DFT results

Formula & Space group & System & Theory & Remark & Result \\
\hline
reaction Rh(CH2CHCHCH2)(Cp)* → Rh(CH2CHCHCH2)* + (Cp)* on Rh(111) precovered with 10.2 O per nm² & - & in-plane cell area 1.57 nm² & harmonic transition-state theory on r2SCAN+rVV10//rev-vdW-DF2 & the same calculation in rev-vdW-DF2 missed its lab check on clean surfaces' barriers; the saddle has no imaginary mode on a rigid slab; the slab's lower magnetic state isn't used; may be too fast, as any rise to the separated fragments isn't counted & decadic logarithm of the reactive sticking coefficient at 300 °C in the absence of blocking by the layer 0.0 \\
alpha-quartz GeO2 & P3121 & Ag on Ge's site & r²SCAN & the spin is unsure & μ_Ag in the PAW sphere at defect charge state q = +3 0.01 Bohr magnetons; μ_Ag in the PAW sphere at defect charge state q = +2 0.43 Bohr magnetons; μ_Ag in the PAW sphere at defect charge state q = 0 0.19 Bohr magnetons; μ_Ag in the PAW sphere at defect charge state q = -2 0.45 Bohr magnetons \\
HfO$_{2}$ & Pca2$_{1}$ & Ti-on-Hf substitution adjacent to the H interstitial (Ti$_\text{Hf}$–H$_\text{i}$), charge -3, spin 1, about C1 symmetry, nucleus: O with 2 Hf at 1.99 to 2.06 Å and 1 Ti at 2.21 Å, 2.21 Å from the atom with the most spin & HSE06 & the electron may be partly the host's own & ¹⁷O Fermi contact term 1.56 MHz; ¹⁷O dipolar hyperfine coupling T (A∥ = a$_{iso}$ + 2T) -0.65 MHz; e²qQ/h for ¹⁷O 1.31 MHz; quadrupolar asymmetry parameter η$_{Q}$ 0.74; spin-up minus spin-down electron count in the atom's Voronoi cell 0.035 electrons; p-projected spin magnetization within the atom's PAW sphere 0.002 electrons \\
non-crystalline Ga-Zn oxide of metal composition Ga:Zn = 1:1 & - & O atom (bonded to 2 Ga and 1 Zn; 3.97 Å from the defect) at an O vacancy (charge +2; the missing O was bonded to 3 Ga; nearest metals Ga at 1.8 Å, Ga at 1.8 Å, Ga at 2.3 Å, Zn at 3.3 Å and Zn at 3.4 Å) & HSE06 on r2SCAN geometries & such values missed their lab check; a learned potential made the glass; includes a lasting rearrangement of the glass & C_Q(¹⁷O) 4.72 MHz \\
MgZn3Se4 & P-43m & Ni on Zn's site, an ordered alloy, with the pure elements as reservoirs & HSE06 & a hybrid suits this metal reservoir poorly; not checked against measurements & defect formation energy at mid-gap 0.85 eV; preferred defect charge q with the electron chemical potential at mid-gap 0.00 e; E$_{form}$ at the VBM (q = 0) 0.85 eV; E$_{form}$ at the VBM (q = -1) 2.86 eV \\
hydroxylated α-Al$_{2}$O$_{3}$(0001) with 15.3 bridging OH per nm² & - & reaction O-H* + GeCl4 → O-GeCl3* + HCl (first ligand exchange), in-plane supercell area of 1.37 nm² & HSE06-D3(BJ)//r2SCAN+rVV10 & - & calculated initial band gap E$_{g}$ of the thin slab with its surface states 5.66 eV; ε$_{HOMO}$ of the starting slab relative to the vacuum level -6.32 eV; E$_{LUMO}$ of the slab vs. vacuum (before the step) -0.67 eV; calculated band gap of the thin slab after the reaction step (surface states included, any gas-phase product removed) 4.50 eV; position of the slab's highest filled level on the vacuum scale following the reaction and release of any volatile product -6.87 eV; vacuum-aligned lowest empty level of the slab after reaction and purge of any gaseous product -2.37 eV \\
SnCl$_{2}$ + HBr → SnBrCl + HCl (gas-phase protonolysis) & - & - & PBE0-D3(BJ)//ωB97X-D3(BJ) & - & ΔH of reaction at 298 K -13.1 kJ mol⁻¹ \\
single platinum adatom on copper (111) subjected to 1.5% in-plane biaxial compression & - & - & r2SCAN+rVV10 & - & nearest-neighbour distance to Cu at the preferred adsorption site 2.40 Å; z$_{ad}$ − z$_{top}$(clean) at the lowest-energy site 1.86 Å; q$_{Bader}$ at the most stable adsorption site -0.47 e; absolute value of the Hirshfeld-projected spin moment on the adatom, most stable site 0.00 Bohr magnetons \\
substitutionally Te-doped InAlP$_{2}$ (P-4m2, 3.12% of P sites, 6.8×10²⁰ cm⁻³) & - & periodically doped ordered alloy, neutral impurities, r2SCAN cell parameters from before doping, excluding SOC & HSE06 on r2SCAN geometries & this method missed its lab check & calculated bandgap shift of the undoped host with the same number of added electrons and a uniform compensating background -0.042 eV \\
CdSe & P6$_{3}$mc & S solute atom at an Se lattice site near the I2 SF on (0001), charge state 0 & r2SCAN (VASP) & - & relaxation volume at a bulk-like site far from the fault plane -7.6 Å^3 \\
HfO$_{4}$Zr & Pc & Au-on-Hf substitution (Au$_\text{Hf}$), μ$_{tot}$(q = -1) = 0 μB, μ$_{tot}$(q = -2) = 1 μB & HSE06 + one-dimensional multiphonon theory & from an extrapolated curve; such values missed their lab check badly, and real capture can be far faster & electron capture cross-section σ$_{n}$ at 300 K via direct multiphonon emission, defect charge q = -1 before capture 3.9e-20 cm²; electron capture cross-section σ$_{n}$ at 150 K via direct multiphonon emission, defect charge q = -1 before capture 4.1e-21 cm²; electron capture cross-section σ$_{n}$ at 450 K via direct multiphonon emission, defect charge q = -1 before capture 2.1e-19 cm²; C$_{n}$ (300 K, direct multiphonon capture, defect charge q = -1 before capture) 3.4e-13 cm³/s; apparent activation energy for thermally activated electron capture, from σ$_{n}$(T) near 300 K, capture at charge -1 0.10 eV \\
TiO$_{2}$-terminated tetragonal SrTiO$_{3}$ (001), bare before modification, with 7.4 O/nm² substituted by 2 Cl each & - & surface area of 1.21 nm² per cell & rev-vdW-DF2//r2SCAN+rVV10 & a rebuilt layer, which a real surface needn't reach & vacuum level shift relative to the unmodified surface, referenced to the electrostatic potential deep in the slab 1.10 eV \\
beta-Ga$_{2}$O$_{3}$ & C2/m & Ca-on-Ga substitution adjacent to a Li-on-Ga substitution (Ca$_\text{Ga}$–Li$_\text{Ga}$), charge 0, spin 1/2, on the Ga site with 4 O at a mean 1.84 Å and the Ga site with 6 O at a mean 2.00 Å, about C1 symmetry, nucleus: Ca with 6 O at 2.15 to 2.44 Å, part of the defect, 2.43 Å from the atom with the most spin & DD-PBE0 on HSE06 geometries & - & ⁴³Ca quadrupolar coupling constant C$_{Q}$ -5.47 MHz; spin-up minus spin-down electron count in the atom's Voronoi cell 0.001 electrons \\
ZrAl3 & I4/mmm & D023 structure, in tension along [100], other stresses relaxed & r²SCAN & past the first instability in r2SCAN & lowest normal-mode frequency of a small supercell at tensile strain ε = 12.5% (centre-of-mass translations omitted, negative for an unstable mode) -0.39 THz; lowest normal-mode frequency of a small supercell at tensile strain ε = 15% (centre-of-mass translations omitted, negative for an unstable mode) -1.06 THz; lowest normal-mode frequency of a small supercell at tensile strain ε = 17.5% (centre-of-mass translations omitted, negative for an unstable mode) -1.13 THz \\
amorphous indium gallium zinc oxide with an atomic ratio of In:Ga:Zn = 3:1:1 & - & O atom (bonded to 2 In, 1 Ga and 1 Zn; 2.55 Å from the defect) at an O vacancy with one H 2.9 Å away (charge -1; as H on metal; the missing O was bonded to 2 In, 1 Ga and 1 Zn; the metals nearest to the vacant site are Ga at 1.4 Å, In at 2.0 Å, In at 2.2 Å, Zn at 2.4 Å and Ga at 3.2 Å) & HSE06 on r2SCAN geometries & such values missed their lab check; a learned potential made the glass; the structure isn't a minimum in HSE06; it may ionize in a larger cell; metals trap two of the electrons, and in HSE06 such forms are almost never as stable as charge +1 & C_Q(¹⁷O) 2.44 MHz \\
amorphous indium gallium zinc oxide with an atomic ratio of In:Ga:Zn = 2:3:1 & - & Zn atom (bonded to 4 O; 3.92 Å from the defect) at an O vacancy with one H 3.9 Å away (charge -1; as H on metal; the missing O was bonded to 1 In, 2 Ga and 1 Zn; the metals nearest to the vacant site are Zn at 1.5 Å, Ga at 1.8 Å, Ga at 2.1 Å, Zn at 2.6 Å and In at 3.6 Å) & r²SCAN & such values missed their lab check; a learned potential made the glass; metals trap two of the electrons, and in HSE06 such forms are almost never as stable as charge +1 & ⁶⁷Zn quadrupole coupling C_Q (eQV_zz/h) 17.8 MHz; η$_{Q}$ 0.73 \\
α-cristobalite SiO2(101) with 4.9 single silanols per nm² & - & loss peak (mostly the O-H stretch of weakly hydrogen-bonded OH bonded to Si) in the infrared difference spectrum (after less before, reacting groups only, field normal to the surface, 20 cm-1 line width) of the step O-HfCl3* + H2 → O-HfHCl2* + HCl (earlier: HfCl4 binds at O-H and loses Cl as HCl), 1.6 nm² cell & r2SCAN+rVV10 & not checked against measurements; the product may have lower forms & I$_{IR}$ lost per cell (one line of equal height) 70 km/mol \\
Hf$_{0.25}$Zr$_{0.75}$O$_{2}$:Al (Pca2₁, 6.25% cation-site substitution, 1.56% of O sites vacant for charge balance) & - & cell relaxed to zero stress, single Zr$_{23}$Hf$_{7}$Al$_{2}$O$_{63}$ SQS, all units switched together through Pbcm, oxygen penetrating the cation planes & r2SCAN+rVV10 & not checked against measurements & energy barrier to polarisation reversal, ΔE$_{b}$ 133.0 meV per formula unit; ΔE between final and initial polarization states, E$_{final}$ − E$_{initial}$, with dopants kept on their original sites 13.8 meV per formula unit; spontaneous polarization P$_{s}$ (half the switched charge along c) 73.7 μC/cm2 \\
wurtzite AlN & - & Ru-on-Al substitution (Ru$_\text{Al}$), charge +2, spin 1/2, about Cs symmetry, nucleus: Al with 4 N at 1.85 to 2.01 Å, 3.03 Å from the atom with the most spin & PBEsol on HSE06 geometries & the isotropic part lacks core polarization & ²⁷Al isotropic hyperfine coupling constant 21.7 MHz; b(²⁷Al) = (A$_{∥}$ − A$_{iso}$)/2 3.43 MHz \\
a free-standing (111) film of 6 cation layers cut from polar orthorhombic (Pca21) ZrO2 & - & polar axis c, 1×2 cell, with 2 × (OH⁻ added on the positive face and H⁺ added on the negative face), doped with 2 Al for Zr and 1 O vacancy per 92 Å² cell, dopants in the outermost cation layer at the polarization's negative face & r2SCAN+rVV10 & not checked against measurements; includes a lasting rearrangement of the host; sensitive to the arrangement of H; the k-mesh can miss a band edge & surface ionization energy at the positive end of the polarization 6.50 eV; ionisation potential at the negatively polarised face 6.37 eV; EA of the positively polarized surface 2.33 eV; χ (P⁻ surface) 2.20 eV; calculated E$_{gap}$ (counting any surface states) 4.17 eV \\
gas-phase reaction Mo(CO)5 + Si(OH)3(Si(OH)3) → Mo(Si(OH)3)2(CO)5 & - & second reactant: a molecular model of an oxygen vacancy, which is an Si-Si bond; surface modeled: silica & PW6B95-D3(BJ)//ωB97X-D3(BJ) & not checked against measurements & ΔH of reaction at 298 K -89.6 kJ mol⁻¹ \\
bilayer of GaSe-type Ga2SSe (S-Ga-Ga-Se from the bottom) on H-MoTe2 in AbA AccA stacking & - & bottom-up stacking notation, uppercase anions, strained into a commensurate 1×1 cell & rev-vdW-DF2 & not checked against measurements & electrostatic potential step Δφ across the slab (vacuum above minus below) 258.2 mV \\
bare C54-TiSi2(001) & - & Ti atom (bonded to 4 I, and to 2 Si and 2 Ti of the surface) of intact adsorbed TiI4, coverage 0.64 per nm² & RPBE ΔSCF on r2SCAN+rVV10 geometries & its lab check passed, but had no case like this; the thin slab distorts; the surface is metastable, as it has a lower form; partly dissociated, with a bond stretched by over 18%; less sure for a transition metal in a compound & ΔBE(Ti 2p3/2) vs. the substrate peak 0.89 eV \\
BN & F-43m & C on B's site next to Mg on B's site, charge +1, spin 1/2, about Cs symmetry, nucleus: Mg with 4 N at 1.83 to 1.85 Å, part of the defect, 1.85 Å from the atom with the most spin & r2SCAN on HSE06 geometries & - & ²⁵Mg quadrupolar coupling constant C$_{Q}$ 8.74 MHz; spin-up minus spin-down electron count in the atom's Voronoi cell 0.022 electrons \\